First-principles data

With r²SCAN+rVV10, we obtain for Ge8SiC7 (P3m1) a volume per atom of 13.6 A^3/atom.

With PBEsol, we obtain for TiTaMoCo (Imm2) a lowest zone-center optical phonon frequency (negative if imaginary) of 137.0 cm⁻¹.